Calculated properties

| crystal | symmetry | system | method | computed band-gap energy [eV] |
|---|---|---|---|---|
| La5YAg4 | P4/mmm | (110) surface, 10.6 Å film | r2SCAN | 0.00 |
| Ca2Pt2GaSn3 | Cm | - | HSE06 | 0.00 |
| orthorhombic Cu2Ac2O2SeS | Imma | - | r2SCAN | 1.88 |
| Y2ScAlO6 | R-3 | - | HSE06 | 6.09 |
| (1 0 0) tetragonal GaZn2PN4 surface | I-4 | 11.1 Å thin film | PBEsol | 0.83 |
| tetragonal Al3AsSb2 | I-4m2 | - | HISS | 1.90 |
| (1 1 0) tetragonal PdIr4Nb5 surface | P4/mmm | 6.0 Å thin film | HSE06 | 0.00 |
| (0 0 1) tetragonal Zn2Fe surface | I41/amd | 21.8 Å thin film | WC | 0.00 |